When Zr<sub>3</sub>MgN in Pm-3m, cubic is calculated with LDA, the lowest zone-centre optic mode frequency (negative when imaginary) is 177.9 cm-1.